{"compound": "Nb3SeS", "space_group": "Cmcm", "method": "BEEF-vdW", "remark": "doubtful", "density of states within about 0.2 eV of the Fermi level [states/eV per atom]": 0.465}
{"compound": "intermetallic Pt3HgIn2", "space_group": "P4/mmm", "method": "hybrid DFT (HSE06)", "density of states within about 0.2 eV of the Fermi level [states/eV per atom]": 0.285}
{"compound": "Ba2Pt4GeSb3", "space_group": "P-4m2", "system": "+2.4% biaxial strain in the (110) plane", "method": "DFT (LDA)", "remark": "doubtful", "density of states within about 0.2 eV of the Fermi level [states/eV per atom]": 0.598}
{"compound": "intermetallic YNi2Zn", "space_group": "Pmma", "method": "LAK", "density of states within about 0.2 eV of the Fermi level [states/eV per atom]": 0.678}
{"compound": "Sr2Pt4AgAs3", "space_group": "P-4m2", "system": "on the lattice of Sr2Pt4AgSb3", "method": "DFT (r2SCAN)", "remark": "doubtful", "density of states within about 0.2 eV of the Fermi level [states/eV per atom]": 0.533}
{"compound": "intermetallic Y2Pt4ZnPb3", "space_group": "P-4m2", "method": "DFT (r2SCAN)", "density of states within about 0.2 eV of the Fermi level [states/eV per atom]": 0.492}
{"compound": "calcium gold antimonide CaAuSb", "space_group": "P6_3mc", "system": "+2.4% biaxial strain in the (10-10) plane", "method": "rVV10", "density of states within about 0.2 eV of the Fermi level [states/eV per atom]": 0.090}
{"compound": "intermetallic KHg4Bi3", "space_group": "P4/mmm", "method": "TM", "density of states within about 0.2 eV of the Fermi level [states/eV per atom]": 0.382}
{"compound": "intermetallic PdCu2Li2", "space_group": "R-3m", "method": "HSE03", "density of states within about 0.2 eV of the Fermi level [states/eV per atom]": 0.207}
{"compound": "intermetallic V7Cr", "space_group": "I4/mmm", "method": "hybrid DFT (HSE06)", "density of states within about 0.2 eV of the Fermi level [states/eV per atom]": 1.177}
{"compound": "intermetallic Zr8V", "space_group": "I4/mmm", "method": "BEEF-vdW", "remark": "not the ground state; doubtful", "density of states within about 0.2 eV of the Fermi level [states/eV per atom]": 1.656}
{"compound": "A15 Nb3Si", "space_group": "Pm-3n", "system": "+0.8% uniaxial strain along [001]", "method": "hybrid DFT (HSE06)", "density of states within about 0.2 eV of the Fermi level [states/eV per atom]": 0.848}
{"compound": "intermetallic Co2Al3", "space_group": "P-3m1", "system": "+1% biaxial strain in the (11-20) plane", "method": "DFT (PBEsol)", "density of states within about 0.2 eV of the Fermi level [states/eV per atom]": 0.799, "energy relative to the unstrained cell [meV/atom]": 2.367, "mean in-plane stress, positive in tension [GPa]": 2.811}
{"compound": "La2CuIrAs2O2", "space_group": "P-4m2", "system": "-4.5% biaxial strain in the (001) plane", "method": "BLYP", "density of states within about 0.2 eV of the Fermi level [states/eV per atom]": 0.515}
{"compound": "tungsten germanide WGe", "space_group": "P4/nmm", "method": "DFT (PBEsol)", "density of states within about 0.2 eV of the Fermi level [states/eV per atom]": 0.196, "mean Fermi velocity [10⁵ m/s]": 4.571, "Poisson's ratio (Hill average)": 0.222, "longitudinal speed of sound in a polycrystal [km/s]": 5.439, "transverse speed of sound in a polycrystal [km/s]": 3.249, "elastic Debye temperature [K]": 433.5}
{"compound": "FeSi2", "space_group": "Fm-3m", "system": "+1% biaxial strain in the (111) plane", "method": "WC", "density of states within about 0.2 eV of the Fermi level [states/eV per atom]": 0.862, "mean Fermi velocity [10⁵ m/s]": 4.054}
{"compound": "intermetallic Y2PdAu3Ga4", "space_group": "P-4m2", "system": "on the lattice of Y2PdCu3Ga4", "method": "DFT (PBEsol)", "density of states within about 0.2 eV of the Fermi level [states/eV per atom]": 0.447}
{"compound": "Zr2GeC MAX phase", "space_group": "P63/mmc", "method": "DFT (r2SCAN)", "density of states within about 0.2 eV of the Fermi level [states/eV per atom]": 0.361}
{"compound": "moncheite (PtTe2)", "method": "HSE12s", "density of states within about 0.2 eV of the Fermi level [states/eV per atom]": 0.316, "mean Fermi velocity [10⁵ m/s]": 5.165}
{"compound": "lanthanum palladium phosphide LaPdP", "space_group": "P6_3/mmc", "method": "WC", "density of states within about 0.2 eV of the Fermi level [states/eV per atom]": 0.316}
{"compound": "HfTaS2Se2", "space_group": "C2/m", "system": "-0.75% biaxial strain in the (100) plane", "method": "OFR2", "density of states within about 0.2 eV of the Fermi level [states/eV per atom]": 0.355}
{"compound": "intermetallic Ca4NiCo3", "space_group": "Pmm2", "method": "DFT (PBEsol)", "density of states within about 0.2 eV of the Fermi level [states/eV per atom]": 0.933, "spin polarisation near the Fermi level [%]": -45.24, "largest spin moment on one atom [μB]": 0.937}
{"compound": "Sc4As3S", "space_group": "Cmmm", "method": "r2SCAN+D3(BJ)", "density of states within about 0.2 eV of the Fermi level [states/eV per atom]": 0.224}
{"compound": "intermetallic FeCu2Pt2Pd4", "space_group": "Imm2", "method": "mBEEF", "density of states within about 0.2 eV of the Fermi level [states/eV per atom]": 0.579, "spin polarisation near the Fermi level [%]": -15.49, "largest spin moment on one atom [μB]": 3.479}